## cubic scandium trialuminide (100) deposited on rock-salt lithium fluoride (100)
r2SCAN+rVV10 results
closest atomic contact across the interface: 2.32 Å
interface dipole: 2.02 eV

## bcc cesium (110) deposited on cubic Mo3Ge (110)
r2SCAN+rVV10 results
ideal work of separation: 0.999 J/m²
closest atomic contact across the interface: 3.57 Å
work function difference (Cs minus Mo3Ge): -2.45 eV

## Fm-3m Mg2Si(111) on Fm-3m Li2S(111)
r2SCAN+rVV10 results
ideal work of separation: 0.463 J/m²
closest atomic contact across the interface: 2.72 Å
interface dipole: 1.16 eV

## HfZr/a-Al2O3
DFT-r2SCAN results
remark: a learned potential made the glass; this method failed a lab check: effective work function on HfO₂
effective work function: 3.69 eV

## hexagonal Pt2B (0001)/zinc-blende aluminum antimonide (111)A contact, lattice match 2
r2SCAN+rVV10 with HSE06 band edges results
remark: this method failed a lab check: a barrier's change between two metals on one substrate
Φ_Bn: 0.714 eV
Φ_Bp: 0.840 eV

## trigonal tin disulfide (0001)/trigonal thulium oxysulfide (0001) heterointerface
r2SCAN+rVV10 with HSE06 band edges results
remark: 4f levels left out
barrier height for holes going from SnS2 to Tm2O2S: -1.68 eV
barrier height for electrons going from Tm2O2S to SnS2: -3.52 eV

## Lu4Nb5Mo3Ga6C6 (Cm)
DFT-PBEsol results
cell volume per atom: 14.9 Å³/atom

## V(110) on Y2O3(110) (bixbyite structure)
r2SCAN+rVV10 results
vertical distance across the interface: 1.65 Å